Y-Ag-Sn compound YAgSn (No. 186)
functional: r2SCAN meta-GGA
density of states within about 0.4 eV of the Fermi level: 0.163 states/eV per atom